Calculated properties

| Crystal | Theory | Remark | Result |
|---|---|---|---|
| tetragonal BaSe3(001)/SiO2(001) (P41212) stack | r2SCAN+rVV10 with HSE06 band edges | - | valence offset (film less substrate) 3.42 eV; conduction offset (film less substrate) -2.28 eV |
| SiO2(001) (P41212) covered by orthorhombic PdGe(101) | r2SCAN+rVV10 with HSE06 band edges | this method failed a lab check: a barrier's change between two metals on one substrate | electron barrier 3.82 eV; hole barrier 3.73 eV |
| 1L Bi2Se3/NiAl(110) interface | r2SCAN+rVV10 with HSE06 band edges | the sheet didn't stay whole; this method failed a lab check: a barrier's change between two contacts, against spectra | hole barrier 1.712 eV |
| largely disordered AlY on HfO2, with 4.5 O/nm² at the interface | r2SCAN with HSE06 band edges | a learned potential made the glass; doubtful | hole barrier 4.627 eV |